Computed values

harmonic transition-state theory on rev-vdW-DF2 predicts that the reaction of adsorbed MoCl with adsorbed H to give adsorbed Mo and adsorbed HCl on the (321) surface of molybdenum (remark: this method missed its lab check on barriers; probably too high; only an estimate, as no saddle converged) has a log10 of the forward rate constant in s⁻¹ (200 °C, per site at unit coverages) of -14.8, a log10 of the forward rate constant in s⁻¹ (300 °C, per site at unit coverages) of -9.6 and a log10 of the forward rate constant in s⁻¹ (400 °C, per site at unit coverages) of -5.9. rev-vdW-DF2 predicts that CHNH adsorbed on the Al/Ni-terminated NiAl(110) surface has a shortest bond from adsorbate C to surface Ni of 1.96 Å, a shortest bond from adsorbate C to surface Al of 2.25 Å, a shortest bond from adsorbate N to surface Al of 1.92 Å, a shortest bond from adsorbate N to surface Ni of 2.03 Å, a C-H bond length within the adsorbate of 1.11 Å and a C-N bond length within the adsorbate of 1.39 Å. CCSD(T)//ωB97X-D3(BJ) predicts that F⁺ fragment ion production via e⁻ + CoF(CO)2 → Co(CO)2 + F⁺ + 2e⁻ in the gas phase (remark: not checked against measurements) has a thermochemical threshold energy at 0 K of 21.82 eV. rev-vdW-DF2 gives CH3 on Rh(111) with 6.0 preadsorbed CO per nm² (cell cross-section 1.01 nm^2) a shortest bond from adsorbate C to surface Rh of 2.11 Å and a C-H bond length within the adsorbate of 1.10 Å.